Simulation summary

| crystal | symmetry | case | theory | remark | result |
|---|---|---|---|---|---|
| Mg5N8Ta3 | R-3m | V_Mg[0] center (site 1 of 3), relative to the pure elements, supercell of 32 atoms | r²SCAN | - | formation energy E_f 3.44 eV |
| PbSSeSn(11-20) surface | R3m | slab thickness = 10.5 Å | GGA-PBEsol | doubtful: the cells may differ in a second way, such as a distortion that only some of them made, so their differences needn't come from the stated change | computed band gap 0.41 eV |
| Ga3La2Pt4Si | C222 | V_Ga[0] center (5-fold site), relative to the pure elements, supercell of 30 atoms | GGA-PBEsol | - | formation energy E_f 2.28 eV |
| CoCu6(0001) surface | R-3m | slab thickness = 14.4 Å | GGA-PBEsol | - | magnetic moment per atom 0.22 μB/atom |